Calculations on the removal of one surface atom as AuCl(g) on initially bare Au(111), after adsorbing 6.9 Cl per nm² (0.87 nm² cell) with r²SCAN+rVV10 (remark: not checked against measurements; a rebuilt layer, which a real surface needn't reach; an upper bound) yield a removal energy (at the easiest site found, with any ligands taken from the surface) of 3.10 eV.
Calculations on substitutional K on the Al site (KAl) in ScAl7N8 (space group Cm, No. 8) (ordered-alloy cell, site 2a, N coordination number 4, mean distance to these N atoms 1.91 Å, with elemental reference states as the atomic chemical potentials) with rev-vdW-DF2 with HSE06 band edges (remark: a lower state may be missing; not converged with the cell's size; not checked against measurements) yield a formation energy with Fermi level in mid gap of 6.89 eV and a most stable charge with Fermi level in mid gap of -2 e.
Calculations on oxygen interstitial near the heterointerface of an amorphous Al2O3 film on amorphous InGaZn4O7 (z = 4.4 Å into a-Al2O3 (z = 0 at interface 1), nearest bonded atoms 3 Al at q = +2 and 4 Al at q = -2) with TASK (remark: one site in one model; the defect moves or rebonds away from this site; the same calculation in HSE06 missed its lab check) yield an effective correlation energy U (charge -1) of -0.72 eV.
Calculations on the dissociation of adsorbed HCOOH into CHOH* and O* on Ru(10-15) bearing 2.2 trimethylenemethane per nm² (1.35 nm² cell, tmm: trimethylenemethane) with harmonic transition-state theory on rev-vdW-DF2 (remark: this method missed its lab check on clean surfaces' barriers; the layer rearranges into a lower form than its reference; the layer has a lower arrangement that the search missed; counts from the reactant's rearranged layer; the search may have missed a lower arrangement of the layer) yield a log10 of the backward rate constant in s⁻¹ (300 °C, per site at unit coverages) of -0.5.
With LAK ΔSCF on r²SCAN geometries, we obtain for an O atom (neighbours Zn at 2.02 Å (which has 3 O), Zn at 2.05 Å (4 O), Zn at 2.08 Å (4 O), Zn at 2.11 Å (4 O), Zn at 2.17 Å (4 O); 2.75 Å from the defect) at an O vacancy (charge 0; the missing O was bonded to 4 Zn; nearest metals Zn at 1.7 Å, Zn at 1.8 Å, Zn at 1.9 Å, Zn at 2.1 Å and Zn at 3.2 Å) in non-crystalline In-Zn oxide of metal composition In:Zn = 1:5 (remark: not checked against measurements; a learned potential made the glass; it may ionize in a larger cell) a core-level O 1s binding-energy shift (relative to its element's mean in the defect-free film) of 0.12 eV.
With r²SCAN, we obtain for near-interface Si dangling bond (back bonds: 2 Si, 1 O) in Al2O3 on Si(001) (0.6 Å into the Si from interface 2, the lower (001) face of Si against Al2O3, total charge 0, reaction: Si-H + H′2 → Si-H′ + HH′) (remark: one path at one site in one model; the same calculation in HSE06 missed its lab check) an energy of the initial state relative to the neutral passivated site alone and H2 in the gas of 0.19 eV, an energy of the transition state relative to the neutral passivated site alone and H2 in the gas of 2.16 eV and an energy of the final state relative to the neutral passivated site alone and H2 in the gas of 0.17 eV.
With r²SCAN with HSE06 band edges + a polaron self-interaction correction, we obtain for substitutional Ba on the Zr site (BaZr) in HfZrO4 (space group P21, No. 4) (atomically ordered alloy) (remark: a charge may not be stable; the host's gap may be too narrow; the carriers probably lie mostly on the host's atoms) a transition level above valence band (0/-1) of 1.36 eV, a transition level below conduction band (0/-1) of 4.35 eV, a transition level above valence band (-1/-2) of 1.55 eV and a transition level below conduction band (-1/-2) of 4.15 eV.
Calculations on substitutional Al on the Ge site (AlGe) in rutile GeO2 (space group P42/mnm, No. 136) (overall spin moment 1 μB when the defect charge is 0, 0 μB when it is -1) with DD-r²SCAN (remark: such values missed their lab check) yield an effective phonon energy (charge 0, along the 0/-1 configuration coordinate) of 40 meV, a relaxation energy (charge -1, from the geometry of charge 0) of 1.51 eV, a Huang Rhys factor (charge -1, from the geometry of charge 0) of 30, an effective phonon energy (charge -1, along the 0/-1 configuration coordinate) of 45 meV and an emission width at 0 K (electron capture at charge 0) of 0.66 eV.
With optB88-vdW on rev-vdW-DF2 geometries, we obtain for an ordered monolayer of the phosphonic acid C6H7O3P (R-PO(OH)2 → RPO3H* + H*, R = phenyl, H* on a surface anion) on bare MgO(100) (4.55 molecules per nm², 2 per cell) (remark: this kind of calculation missed its lab check; such changes were mostly too negative; protons moved, so the layer isn't quite the equation's product; the molecules pull a cation off the surface, and may etch it) a change in work function on coating (the step in the vacuum level, with no band bending) of -0.83 eV.
Calculations on H3O⁺-mediated Si–C bond hydrolysis in Si(OH)3–CH3 (low-k SiCOH cluster model) in aqueous solution (4 additional explicit waters, etchant concentration 1 mol/L, direct mechanism with no adduct formation, alternative to the lowest-energy path located) with LC-ωPBE-D3(BJ)/SMD//B3LYP-D4 (remark: this method missed its lab check; probably too high, as the hydronium must stay beside the bond) yield a Gibbs energy barrier at 25 °C (largest rise from the reactants or any minimum reached first) of 176.1 kJ/mol.
With LDA, we obtain for P42/nmc tetragonal ZrO2 containing 6.25% germanium and 6.25% titanium on the metal sites (unstressed, disorder represented by a single Zr28Ge2Ti2O64 quasirandom cell) (remark: not checked against measurements) a shortest edge of the pseudocubic cell of 5.000 Å, a middle edge of the pseudocubic cell of 5.022 Å and a longest edge of the pseudocubic cell of 5.104 Å.
With HSE06, we obtain for substitutional Ru on the Al site (RuAl) in alpha-Al2O3 (charge -2, spin 1/2, about C1 symmetry, nucleus: Al with 6 O at 1.75 to 2.02 Å, 3.53 Å from the atom with the most spin) (remark: this charge is never the stable one; the isotropic part lacks core polarization) an isotropic ²⁷Al hyperfine coupling a of 4.56 MHz and an axial ²⁷Al hyperfine coupling b (A∥ = a + 2b) of 0.66 MHz.
With r²SCAN+rVV10//rev-vdW-DF2, we obtain for the reaction AlH3(N(CH3)3)* → AlH3* + N(CH3)3* on Al/Co-terminated CoAl(110) precovered with 14.3 Al per nm² (surface cell area 0.91 nm²) (remark: the same calculation in rev-vdW-DF2 missed its lab check on clean surfaces' barriers; the slab's lower magnetic state isn't used) an activation barrier from the adsorbed reactant of 0.87 eV and an energy of the transition state relative to the gas-phase reactant of -0.99 eV.
With r²SCAN, we obtain for an O atom (neighbours Ga at 1.86 Å (which has 4 O), Zn at 2.15 Å (5 O), In at 2.19 Å (5 O), In at 2.23 Å (6 O); 3.33 Å from the defect) at an O vacancy (charge 0; the missing O was bonded to 2 In and 2 Ga; nearest metals Ga at 1.7 Å, In at 1.9 Å, Ga at 2.6 Å, In at 2.7 Å and Ga at 3.6 Å) in amorphous phase of In-Ga-Zn-O with 2:3:1 cation stoichiometry (remark: not checked against measurements; a learned potential made the glass; with the core hole its sign may differ) an initial-state O 1s binding-energy shift (relative to its element's mean in the defect-free film) of -0.35 eV and an initial-state O 1s binding-energy shift (relative to the same atom without the defect) of 0.33 eV.
Calculations on substitutional vanadium on the Ga site in β-Ga2O3 (charge 0, spin 1, on the Ga site with 6 O at a mean 2.00 Å, about Cs symmetry, nucleus: Ga with 4 O at 1.83 to 1.86 Å, 3.43 Å from the atom with the most spin, mean of 2 alike) with HSE06 yield a quadrupole coupling eQVzz/h of ⁶⁹Ga of 15.1 MHz, a field-gradient asymmetry η of 0.75, a net spin on the atom (in its Voronoi cell) of 0.001 electrons, a net s spin on the atom (in its PAW sphere) of 0.001 electrons and a net p spin on the atom (in its PAW sphere) of 0.001 electrons.
With r²SCAN+rVV10, we obtain for a bilayer of WSiGeN4 (N-Ge-N-W-N-Si-N from the bottom) on WSi2N4 with its upper layer shifted 5/12 of the cell's long diagonal from AbBcBbA AbBcBbA stacking (sites lettered from the bottom, anions in capitals, strained to a common lattice, AbBcBbA BcCaCcB is at 1/3) (remark: not checked against measurements) an energy relative to AbBcBbA BcCaCcB stacking of 8.51 meV per unit cell, an interlayer spacing between the facing atomic planes of 2.952 Å and an electrostatic potential step (vacuum above minus below) of 639.6 mV.
Calculations on a Zn atom (bonded to 5 O; to 6 O without the defect; 3.83 Å from the defect) at an O vacancy (charge 0; the missing O was bonded to 2 Ga and 2 Zn; nearest metals Zn at 2.1 Å, Ga at 2.2 Å, Ga at 2.2 Å, Zn at 2.3 Å and Ga at 3.5 Å) in non-crystalline Ga-Zn oxide of metal composition Ga:Zn = 2:1 with LAK on r²SCAN geometries (remark: such values missed their lab check; a learned potential made the glass) yield a quadrupole coupling C_Q of ⁶⁷Zn of 19.9 MHz.
With PBEsol, we obtain for Mg at the metal/ceramic-type coincidence boundary joining Ir(111) to the Si-terminated (111) face of 3C-SiC (A = 0.77 nm² per solute, coincidence lattice of 4:3 surface meshes, azimuthal rotation 30°, SiC strained by 1.9% and 1.9%) (remark: not checked against measurements; an idealized interface, with no sites tried inside the SiC) a segregation energy from a substitutional site in bulk Ir (negative if bound) (most stable site) of -0.65 eV.
With B3LYP-D4/C-PCM, we obtain for the first transition state in the aqueous cleavage of the In-O bond of In(OH)2(H2O)-OIn(OH)2(H2O) (a cluster model of In2O3) by HO2⁻ (keeping its O-O bond) (3 further explicit waters, etchant at 1 mol/L, a path on which the metal first binds the new group; at this point: In-O forms) a In-O distance (bond to the leaving group) of 2.175 Å, a magnitude of the imaginary frequency of 80 cm-1, a In-O distance (forming bond) of 3.105 Å and an angle between the forming bond and the bond to the leaving group of 84 degrees.
Calculations on a Ga atom (bonded to 4 O at 1.75 to 1.94 Å; 3.3 Å from the defect's centre; 4.8 Å into the amorphous InGaZnO4 from the interface) at an O vacancy with added H (charge +3; 2.4 Å into the amorphous InGaZnO4 from the interface) in a stack of atomistic model 2 of the all-amorphous SiO2-on-InGaZnO4 stack with PBEsol ΔSCF on HSE06 geometries (remark: atoms' shifts narrowly missed their lab check; one small model of the interface; includes a wider rearrangement of the stack; an unsure alignment; atoms move off their sites; the passivant doesn't stay bonded at the defect) yield a core-level Ga 2p binding-energy shift (relative to the mean line inside the amorphous InGaZnO4 without the defect) of 0.62 eV, an initial-state part of the Ga 2p shift (relative to the mean line inside the amorphous InGaZnO4 without the defect) of 0.67 eV and a final-state (screening) part of the Ga 2p shift (relative to the mean line inside the amorphous InGaZnO4 without the defect) of -0.05 eV.
With rev-vdW-DF2, we obtain for SiHI2 adsorbed on Co/Si-terminated CoSi(100) precovered with 0.6 iPr-dad per nm² (1.56 nm² cell, iPr-dad: 1,4-diisopropyl-1,4-diazabutadiene) (remark: an adsorbed state may be short-lived) a net Bader charge on the adsorbate of -0.16 e, a work function change on adsorption of 0.20 eV and a highest harmonic wavenumber of the adsorbate of 2007 cm-1.
Calculations on wurtzite-structure ZnS with 4.17% of its cation sites occupied by Cd (zero pressure, one Zn46Cd2S48 SQS, single-domain state) with r²SCAN (remark: not checked against measurements) yield a piezoelectric constant d33 of 2.0 pm/V, a piezoelectric constant d31 of -1.3 pm/V, a piezoelectric constant d15 of -3.9 pm/V and a piezoelectric constant d33,f of a clamped film (along c) of 1.20 pm/V.
Calculations on the etch step (*C)2(*CH)CH + I(g) → (*C)2(*CH)C• + HI(g) (I• taking H) on dimerized diamond(100)-(2×1) surface with a full monolayer of H, one per dimer atom (1.01 nm² surface cell) with r²SCAN+rVV10 (remark: without the halogen atom's spin-orbit coupling) yield a zero-point correction to the reaction energy (from the separated reactants to the separated products) of -0.20 eV.
With HSE06-D3(BJ)//r²SCAN+rVV10, we obtain for the reaction O-H* + O-InMe2* → (O)2InMe* + CH4 (later ligand exchange; following O-H* + InMe3 → O-InMe2* + CH4; the grafted In is bonded to one O and one OH of the surface) on hydroxylated monoclinic HfO2(-111) surface bearing 2.3 terminal OH and 2.3 bridging OH per nm² (1.31 nm² supercell) a lowest unoccupied level of the slab (after the step, with any gaseous product gone, relative to vacuum) of -1.63 eV.
Calculations on an In atom (with a share of the trapped electrons; neighbours O at 2.18, 2.19, 2.22, 2.31 and 2.49 Å; nearest metal Ga at 2.79 Å; 4.82 Å from the defect) at an O vacancy holding one H (charge -1; as H on metal; the missing O was bonded to 1 In and 2 Ga; nearest metals Ga at 1.7 Å, In at 2.0 Å, Ga at 3.0 Å, Ga at 3.5 Å and Ga at 3.5 Å) in non-crystalline In-Ga oxide of metal composition In:Ga = 1:1 with r²SCAN (remark: not checked against measurements; a learned potential made the glass; it may ionize in a larger cell; metals trap two of the electrons, and in HSE06 such forms are almost never as stable as charge +1; includes a lasting rearrangement of the glass; without the cell's charged background, about 0.2 eV higher per unit of positive charge; with the core hole its sign may differ) yield an initial-state In 1s binding-energy shift (relative to its element's mean in the defect-free film) of 0.02 eV and an initial-state In 1s binding-energy shift (relative to the same atom without the defect) of 0.07 eV.
Calculations on substitutional Si on the In site next to the P vacancy (SiIn–VP) in zincblende InP (space group F-43m, No. 216) (charge +1, spin 1/2, about Cs symmetry, nucleus: In with 4 P at 2.54 to 2.61 Å, 4.03 Å from the atom with the most spin, mean of 2 alike) with r²SCAN on HSE06 geometries yield a net spin on the atom (in its Voronoi cell) of 0.028 electrons.
With harmonic transition-state theory on RPBE//rev-vdW-DF2, we obtain for the reaction Ni(iPr-amd)2* → Ni(iPr-amd)* + iPr-amd* on Ni/Si-terminated NiSi(111) precovered with 3.9 I per nm² (1.54 nm² cell, iPr-amd: N,N'-diisopropylacetamidinate) (remark: the surface itself rearranges; the layer rearranges into a higher form than its reference, and a lower one may exist; close to its periodic image, so may depend on the cell's size; the path may rise further; a lower path may have been missed; getting through the layer probably has a higher barrier; only an estimate, as no saddle converged; may be too fast, as any rise to the separated fragments isn't counted) a log10 of the reaction probability per collision from the gas (300 °C, if the layer doesn't block it) of -47.3.
With transition-state theory on ωB97M-V//r²SCAN+rVV10, we obtain for the reaction O-Mn(EtCp)* + H2O → O-Mn(OH)* + EtCpH (co-reactant's ligand exchange; following O-H* + Mn(EtCp)2 → O-Mn(EtCp)* + EtCpH; the grafted Mn is bonded to one O and one OH of the surface) on hydroxylated α-cristobalite SiO2(101) with 4.9 single silanols per nm² (1.63 nm² surface cell) (remark: r2SCAN+rVV10 missed its lab check on barriers; the products lie above the transition state) a log10 of the rate of crossing the barrier in s⁻¹ (from the gas at 1 Torr, per free site, 100 °C) of 0.9, a log10 of the rate of crossing the barrier in s⁻¹ (from the gas at 1 Torr, per free site, 200 °C) of 1.0, a log10 of the rate of crossing the barrier in s⁻¹ (from the gas at 1 Torr, per free site, 300 °C) of 1.2, a log10 of the rate of crossing the barrier in s⁻¹ (from the gas at 1 Torr, per free site, 400 °C) of 1.3, a log10 of the rate constant of crossing the barrier in s⁻¹ (from the adsorbed state, 100 °C) of 1.4 and a log10 of the rate constant of crossing the barrier in s⁻¹ (from the adsorbed state, 200 °C) of 3.6.
Calculations on an O atom (bonded to 3 Ga at 1.86 to 1.90 Å) in amorphous In-Ga oxide (In:Ga = 1:5) (defect-free, quenched sample 6) with HSE06 on r²SCAN geometries (remark: such values missed their lab check; a learned potential made the glass) yield a quadrupole coupling C_Q of ¹⁷O of 5.30 MHz.
With RPBE ΔSCF on r²SCAN+rVV10 geometries, we obtain for a surface Co atom (bonded to 9 Co, and to S of the adsorbate; 0.1 Å above the adsorbate-free surface's top heavy atom) beside intact adsorbed thiophene on clean Co(0001) (coverage 1.19 × 10¹⁴ cm⁻²) (remark: its lab check passed, but had no case like this; at best metastable, as a reacted form is lower; about the mean of a spin-split line) a core-level Co 2p3/2 binding-energy shift (relative to the substrate's own line) of -0.10 eV.
Calculations on a Ga atom (with a share of the trapped electrons; neighbours O at 1.84, 1.84 and 1.99 Å; nearest metal In at 2.54 Å; 4.52 Å from the defect) at interstitial H (charge -1; as a hydroxyl; nearest metals Ga at 2.5 Å, In at 2.7 Å, Ga at 3.1 Å, In at 3.2 Å and Ga at 3.2 Å) in non-crystalline In-Ga oxide of metal composition In:Ga = 1:2 with LAK ΔSCF on r²SCAN geometries (remark: not checked against measurements; a learned potential made the glass; the structure isn't a minimum in HSE06; metals trap two of the electrons, and in HSE06 such forms are almost never as stable as charge +1; includes a lasting rearrangement of the glass; without the cell's charged background, about 0.2 eV higher per unit of positive charge) yield a core-level Ga 2p binding-energy shift (relative to its element's mean in the defect-free film) of -0.53 eV.
Calculations on rutile-phase TiO2 containing 2 Al in place of Ti and 1 vacant O site per 8 formula units (lowest arrangement found, (101) film strained 50% of the way to the lattice of SnO2, space group P1) with LDA (remark: not checked against measurements; the film keeps a shear from its dopants' order) yield a strain imposed on the film's plane through the basal lattice constant (positive if tensile) of 2.45 % and a strain imposed on the film's plane through lattice constant c (positive if tensile) of 4.52 %.